Simulation summary

Calculations on the (Hᵢ–Zn(Al)) defect complex in alpha-aluminum oxide (R-3c, #167) (net spin 0 μB at charge 0 and 1 μB at charge -1, in a metastable form at charge -1) with r2SCAN (remark: one charge is never the lowest (negative U); one vibration describes it poorly; such values missed their lab check) yield a SHR in charge state 0, from the geometry of charge state -1 of 39, a ħω_eff, charge state q = 0, along the 0/-1 configuration coordinate of 111 meV, a ħω_eff, charge state q = -1, along the 0/-1 configuration coordinate of 59 meV and an emission linewidth at 0 K for hole capture by the -1 charge state of 0.64 eV.

Calculations on gaseous SbI3 (name: antimony triiodide) with G0W0@ωB97X-D3(BJ)//ωB97X-D3(BJ) yield an electron binding energy of occupied level 1, numbered downward from the highest with degenerate levels taken together of 9.2 eV.

Calculations on the reaction TiF4(g) + 11/4 Si3H8(g) → TiSi2(s) + 1/2 SiF2(g) + 3 SiH3F(g) + H2(g) + 11/4 SiH4(g) with ωB97M-V with measured sublimation enthalpies and rev-vdW-DF2's formation energy of the solid (remark: this method missed its lab check) yield a ΔrH(298 K) of -2.01 eV.

Calculations on MoSe₂ (2H polytype, P63/mmc) containing 6.7×10²⁰ Ru atoms per cm³ on 4.17% of its Mo lattice sites (bulk layered crystal, periodic array of neutral dopants, at the undoped r2SCAN+rVV10 lattice, site symmetry mm2, no spin-orbit coupling) with r2SCAN on r2SCAN+rVV10 geometries (remark: not checked against measurements; another form is close in energy, and other methods may prefer it) yield a conduction valley energy at k = K + 0.25(H − K) relative to the CBM in the undoped host of 0.179 eV, a variation with doping of Ec − E_CBM for the valley at 0.25 of the way from K to H of -0.016 eV, an undoped-host depth of the valence-band extremum at K below the valence-band edge of 0.322 eV and a Δ(E_VBM − E_K) of the valence valley at K on doping of -0.029 eV.

Calculations on the reaction O-H* + InMe3 → O-InMe2* + CH4 (first ligand exchange) on hydroxylated monoclinic ZrO2(-111), with 2.3 terminal OH, 2.3 bridging OH and 2.3 H2O per nm² (1.33 nm² cell) with r2SCAN+rVV10 (remark: not checked against measurements; other bonds change too) yield a ΔE_ads before reaction (negative if bound) of -1.15 eV.

Calculations on zinc cluster (n = 2) on a monolayer MoTe₂ support (lowest form found, unreacted with the surface) with PBEsol (remark: the same calculation in r2SCAN+rVV10 missed its lab check) yield an Eb/n relative to isolated adatoms (positive = attractive) of 0.13 eV, a ΔE for detaching one adatom to infinite separation on the surface of 0.27 eV, an energy per atom above the bulk-metal reference of 1.24 eV and a mean adsorption energy per atom relative to free atoms (positive = exothermic) of 0.34 eV.

With ωB97M-V//ωB97X-D3(BJ), we obtain for the gas-phase dissociative electron attachment e⁻ + MnCp(CO)2(N2) → Mn(CO)2(N2)⁻ + Cp (remark: not checked against measurements; the double hybrid and the other functionals disagree; a ground state's spin is unsure; spin-contaminated) a minimum energy thermochemically required for the reaction at 0 K of 3.36 eV.

Calculations on the Mn(Si) defect in 4H-silicon carbide (P6₃mc, #186) (4H polytype, quasi-cubic (k) Si site, charge -1, 4 unpaired electrons, no free-carrier scattering, 1e20 defects/cm³) with r2SCAN + T-matrix and Boltzmann transport (remark: this method missed its lab check on dopants that give free carriers; the defect's scattering is probably a little low; leaves out scattering by the defect's spin or reorientation; rough, as its electronic state depends on the k-points; sensitive to a small gap between the defect's levels) yield an average rate of phonon scattering by defects at 2 THz from bond-stiffness changes alone of 0.67 ns⁻¹, an average rate of phonon scattering by defects at 3 THz from bond-stiffness changes alone of 3.9 ns⁻¹, an average rate of phonon scattering by defects at 4 THz from bond-stiffness changes alone of 16 ns⁻¹, an average rate of phonon scattering by defects at 6 THz from bond-stiffness changes alone of 130 ns⁻¹, an average rate of phonon scattering by defects at 8 THz from bond-stiffness changes alone of 150 ns⁻¹ and an average rate of phonon scattering by defects at 12 THz from bond-stiffness changes alone of 82 ns⁻¹.

With HSE06 on r2SCAN geometries, we obtain for a Ga atom (bonded to 4 O; 3.66 Å from the defect) (the lower in coupling of 2 such) at an O vacancy with one H 4.3 Å away (charge +1; as H on metal; the missing O was bonded to 3 Ga and 1 Zn; the metals nearest to the vacant site are Ga at 2.1 Å, Zn at 2.2 Å, Ga at 2.4 Å, Ga at 2.5 Å and Ga at 3.1 Å) in low-density amorphous InGaZnO₄ (5.53 g/cm³) (remark: such values missed their lab check; a learned potential made the glass; the structure isn't a minimum in HSE06) a quadrupole interaction constant C_Q of the ⁷¹Ga nucleus of -28.7 MHz.

With r2SCAN on HSE06 geometries, we obtain for the (Si(Hf)–Si(Hf)) defect complex in ordered Hf₀.₅Zr₀.₅O₂ (Pc, #7) (polar orthorhombic phase, Hf and Zr in alternate (001) planes, charge +1, spin 1/2, about C1 symmetry, nucleus: Zr with 7 O at 2.09 to 2.29 Å, 3.7 Å from the atom with the most spin) (remark: a lower, rearranged state exists) a ⁹¹Zr quadrupole coupling constant CQ of 32.6 MHz and a net spin within the atom's Voronoi cell of 0.000 electrons.

Calculations on gaseous ZrPh(OMe)3⁻ (doublet, anion of: trimethoxo(phenyl)zirconium) with ωB97X-D3(BJ) (remark: the ion is at best metastable) yield a stockholder (Hirshfeld) charge on Zr of 0.55 e, a Hirshfeld group charge of Ph of -0.49 e, a net Hirshfeld charge per methoxo group of -0.35 e, an unpaired spin population on zirconium from Hirshfeld analysis of 0.79, a Hirshfeld spin density on the phenyl group of 0.08 and a Hirshfeld spin population per methoxide ligand of 0.04.

Calculations on the Mn(In) defect in zincblende indium(III) antimonide (F-43m, #216) with r2SCAN+rVV10 yield a number of unpaired electrons in the -1 charge state of 5 and a local magnetic moment on the Mn atom in charge state -1, within its PAW sphere of 4.27 μ_B.